As₄CdMgSi₂ (I4̄), (001)-oriented surface, terminated by half a plane of As, with CdSi beneath, from the bulk band edges; HSE06; EA: 3.8 eV
Ti₂W₅ (R3̄m), (101̄1)-oriented surface, Ti-terminated, with W beneath; r2SCAN; perpendicular relaxation of the outermost titanium atoms away from the slab's central plane: -0.17 Å
F₄InSc (C2/c); r2SCAN with HSE06 band edges; p-type Fermi-level pinning energy relative to the valence band maximum: 0.89 eV; n-type doping limit below the CBM: 1.99 eV
ordered Cd₀.₂₅Zn₀.₇₅Te (P4̄3m), (210)-oriented surface, terminated by half a plane of CdZn, with Te beneath, from the bulk band edges; HSE06; E_vac − E_VBM: 5.7 eV
AuCu3-type Tl₃Y (Pm3̄m), Zn as a dilute alloying solute; r2SCAN (remark: it replaces Tl); solution enthalpy at the solid solubility limit: 0.43 eV; ΔV on adding the solute: -10.6 Å³ per solute atom
AgCrF4 (P21/c), (10-1) surface, ending in F over F and AgCr, from the bulk band edges; HSE06; EA: 4.0 eV
Ti2C (Fd-3m), (100) surface, ending in Ti2C over Ti2C; r2SCAN; perpendicular relaxation of the outermost carbon atoms away from the slab's central plane: 0.07 Å
2H-S₂W (P6₃/mmc), Sn-for-S substitution, in the growth regime where the defect forms most readily; r2SCAN+rVV10 with HSE06 band edges; defect formation enthalpy with the Fermi energy at midgap: 2.24 eV